{"compound": "Cd2 S5 Se1 Zn4", "space_group": "P3m1, #156", "method": "DFT (PBEsol)", "ΔEf [eV per atom]": -0.69}
{"compound": "Ni5 Pt4", "space_group": "I4/mmm, #139", "method": "MACE-MPA-0 (machine-learned potential)", "ΔEf [eV per atom]": -0.07}
{"compound": "Cd1 Sb1 Ti4", "space_group": "P-6m2, #187", "method": "SevenNet-l3i5 (machine-learned potential)", "ΔEf [eV per atom]": -0.27}
{"compound": "Bi2 Ge1 Sb2 Te7", "space_group": "P-3m1, #164", "method": "DFT (LDA)", "remark": "doubtful: it includes the strain energy of another functional's geometry", "ΔEf [eV per atom]": -0.13}
{"compound": "Mo4 N4 V1", "space_group": "I4/m, #87", "method": "hybrid DFT (HSE06)", "remark": "doubtful: it includes the strain energy of another functional's geometry", "ΔEf [eV per atom]": -0.38}
{"compound": "As3 Bi1 Ru2", "space_group": "Pm, #6", "method": "DFT (r2SCAN)", "ΔEf [eV per atom]": -0.25}
{"compound": "Hf1 Mo1 Nb1 S6", "space_group": "R3, #146", "method": "r2SCAN+rVV10", "remark": "not the ground state", "ΔEf [eV per atom]": -1.27}
{"compound": "Mn2 Rh3 Sb1", "space_group": "P-3m1, #164", "method": "TM", "ΔEf [eV per atom]": -0.40}
{"compound": "Hf1 N3 Ti2", "space_group": "P21/m, #11", "method": "mBEEF", "ΔEf [eV per atom]": -1.81}
{"compound": "Al1 C3 Cr2 Hf2", "space_group": "P63/mmc, #194", "method": "DFT (r2SCAN)", "remark": "doubtful: it includes the strain energy of another functional's geometry", "ΔEf [eV per atom]": -0.57}
{"compound": "Mg1 Pd2 Zr1", "space_group": "P63/mmc, #194", "method": "WC", "ΔEf [eV per atom]": -0.65}
{"compound": "Be1 Cd1 Hg1 Se3", "space_group": "Cm, #8", "method": "DFT (r2SCAN)", "ΔEf [eV per atom]": -0.60}
{"compound": "Fe6 Ge1 In1", "space_group": "P4/mmm, #123", "method": "DFT (r2SCAN)", "ΔEf [eV per atom]": 0.03}
{"compound": "Si1 U3", "space_group": "Pm-3m, #221", "method": "r2SCAN+SOC", "ΔEf [eV per atom]": -0.23, "experiment": "Si1 U3 (I4/mcm): formation enthalpy = -22 kcal/mol (298 K)"}
{"compound": "As3 Ti2 Y1", "space_group": "I4/mmm, #139", "method": "MS-B86bl", "remark": "doubtful: it includes the strain energy of another functional's geometry", "ΔEf [eV per atom]": -0.98}
{"compound": "Cr3W6Re2", "space_group": "C2/m", "method": "DFT (PBEsol)", "ΔEf [eV per atom]": 0.11}